Calculated properties

Sn atom inserted into amorphous LaAlO3, charge state +2, averaged over the lowest-energy site in each cell | r²SCAN (remark: this method missed its lab check; a learned potential made the glass) | nearest-neighbor distance of Sn: 2.05 Å
extra Sn atom in porous organosilicate glass (SiCOH) with two methyl groups to three Si, charge state +2, averaged over the lowest-energy site in each cell | r²SCAN (remark: this method missed its lab check; the glass is a bond-switching model) | nearest-neighbor distance of Sn: 2.32 Å